DFT results

initially bare tetragonal SrTiO3(001), TiO2-ended, after adsorbing 2.5 HBr per nm², 1.21 nm² cell
functional: r2SCAN+rVV10
remark: a rebuilt layer, which a real surface needn't reach
mean net atomic charge (Bader) before modification, surface Ti that gains 1 added Br neighbours: 2.29 e
final-state mean Bader charge of surface titanium bonded to 1 added Br: 2.24 e
d$_{bb}$(Ti–O), mean over intact back bonds, before modification, surface Ti bonded to 1 added Br: 1.927 Å
average length of the unbroken Ti–O back bonds after surface modification, for surface Ti atoms with 1 added Br attached: 1.949 Å

hydroxylated α-Al2O3(1-102), with 4.1 terminal OH and 4.1 bridging OH per nm², after replacing 8.2 OH per nm² by Cl, 1.22 nm² supercell
functional: r2SCAN+rVV10
remark: a rebuilt layer, which a real surface needn't reach; the starting surface has a lower form
mean net atomic charge (Bader) before modification, surface Al that gains 1 added Cl neighbours: 2.59 e
final-state mean Bader charge of surface aluminum bonded to 1 added Cl: 2.57 e
d$_{bb}$(Al–O), mean over intact back bonds, before modification, surface Al bonded to 1 added Cl: 1.927 Å
average length of the unbroken Al–O back bonds after surface modification, for surface Al atoms with 1 added Cl attached: 1.881 Å

rearranged fluorinated (0001) surface of hexagonal La$_{2}$O$_{3}$, with F, after O → 2 F exchange at 2.5 O per nm², 1.20 nm² supercell
functional: r2SCAN+rVV10
remark: a rebuilt layer, which a real surface needn't reach
mean net atomic charge (Bader) before modification, surface La that gains 1 added F neighbours: 2.21 e
final-state mean Bader charge of surface lanthanum bonded to 1 added F: 2.23 e
average length of intact back bonds to F and O before modification, for surface La that bonds to 1 added F: 2.457 Å
mean back-bond length after the modification step for surface lanthanum bearing 1 added F (intact bonds to fluorine and oxygen only): 2.420 Å

rearranged form of bare C54-TiSi$_{2}$(001), after adsorbing 0.6 O per nm², 1.57 nm² supercell
functional: r2SCAN+rVV10
remark: a rebuilt layer, which a real surface needn't reach
mean net atomic charge (Bader) before modification, surface Si that gains 1 added O neighbours: -0.73 e
final-state mean Bader charge of surface silicon bonded to 1 added O: 0.16 e
mean length of the intact back bonds to Si, Ti before the modification (surface Si bonded to 1 O of the added atoms): 2.583 Å
mean length of the intact back bonds to Si, Ti after the modification (surface Si bonded to 1 O of the added atoms): 2.540 Å

β-Si$_{3}$N$_{4}$(10$\bar{1}$0) slab with 6.8 HBr adsorbed per nm² of its initially bare face, 1.32 nm² supercell
functional: r2SCAN+rVV10
remark: a rebuilt layer, which a real surface needn't reach
mean net atomic charge (Bader) before modification, surface Si that gains 1 added Br neighbours: 3.12 e
final-state mean Bader charge of surface silicon bonded to 1 added Br: 3.11 e
d$_{bb}$(Si–N), mean over intact back bonds, before modification, surface Si bonded to 1 added Br: 1.661 Å
average length of the unbroken Si–N back bonds after surface modification, for surface Si atoms with 1 added Br attached: 1.715 Å

H-adsorbed β-Ga$_{2}$O$_{3}$(010) (rearranged, initially bare, 20.4 atoms/nm²), 1.37 nm² supercell
functional: r2SCAN+rVV10
remark: a rebuilt layer, which a real surface needn't reach
mean net Bader charge before modification, lifted surface O atoms bonded to 2 added H atoms: -1.32 e
final mean Bader charge on lifted surface O with 2 bonds to added H: -1.19 e

O-covered Au(111) at a coverage of 4.6 O atoms/nm², starting from the clean surface, 0.87 nm² supercell
functional: r2SCAN+rVV10
remark: a rebuilt layer, which a real surface needn't reach
mean net atomic charge (Bader) before modification, surface Au that gains 1 added O neighbours: -0.03 e
final-state mean Bader charge of surface gold bonded to 1 added O: 0.20 e
⟨d(Au–Au)⟩ of the intact back bonds before modification for surface Au bonded to 1 of the added O atoms: 2.905 Å
mean d(Au–Au) of intact back bonds, post-modification, surface Au with 1 added O: 2.893 Å

initially bare amorphous InGaZnO4, after replacing 6.0 O per nm² by 2 Cl each, 1.16 nm² cell
functional: r2SCAN+rVV10
remark: a rebuilt layer, which a real surface needn't reach; one patch of a glass that a learned potential made
mean net Bader charge before modification, lifted surface Ga atoms bonded to 4 added Cl atoms: 1.89 e
final mean Bader charge on lifted surface Ga with 4 bonds to added Cl: 1.65 e